First-principles data

Formula, Symmetry, System, Method, Remark, Result
Sr-Ca compound SrCa, P4/mmm, "(110) surface, t_film = 14.4 Å", PBEsol, -, surface energy 0.64 J/m2
CHfN2Zr2, P3m1, "neutral N vacancy (next to 3 Hf and 3 Zr), pure-element reservoirs, 24-atom supercell", SevenNet-l3i5 (machine-learned potential), -, formation energy 3.47 eV
S4SeTeZn6, P3m1, -, PBE+D3(BJ), doubtful, calculated widest gap near the Fermi level 0.262 eV
GeN8Si2SnZr2, Pm, -, PBEsol, -, volume 13.7 Å³/atom